{"formula": "LiCu3Mn5O12", "sg": "I212121", "xc": "hybrid DFT (HSE06)", "remark": "the magnetic order is undecided", "largest site-resolved magnetic moment [μ_B]": 2.86, "μ_0M_s [T]": 0.84, "lowest energy among non-FM spin configurations, referenced to FM [meV per magnetic atom]": 10}
{"formula": "Au4PCl", "sg": "R-3m, No. 166", "xc": "r2SCAN+rVV10", "volume per atom [A^3/atom]": 24.3}
{"formula": "Na2CrReO6", "sg": "P2_1/c, No. 14", "xc": "r2SCAN+U", "ρ [g/cm3]": 5.93, "energy above the convex hull of competing phases [meV per atom]": 57}
{"formula": "Y3B2", "sg": "P2_1/m, No. 11", "xc": "DFT (r2SCAN)", "E_form [eV atom⁻¹]": -0.34}